| crystal | space group | theory | result |
|---|---|---|---|
| Ba₂Pt₃Zn | Pmm2, orthorhombic | DFT (r2SCAN) | CIE L* 72; a* value 0.00; color parameter b* -2; C* (CIELAB color) 2 |
| NiSO₃·6H₂O | R3, rhombohedral | r²SCAN+U+rVV10 | electron DOS effective mass 37 m_0; 300 K effective density of conduction-band states N_C 5.7e+21 cm^-3; energy difference from the first conduction band to the next with the same spin 0.00 eV; energy of the opposite-spin conduction band minimum above the CBM 0.91 eV; valence-band hole effective mass 19 m_0; hole density-of-states effective mass 12 m_0 |
| La₃InGa₂ | P4/mmm, tetragonal | DFT (r2SCAN) | theoretical energy gap 0.00 eV |
| CsK₂IrO₂ | Pnnm, orthorhombic | r²SCAN+rVV10 shifted to the HSE06 gap | RI at 589 nm (along a) 2.14; refractive index along the b axis at 589 nm 2.09; refractive index at 589 nm for light polarized along c 2.15 |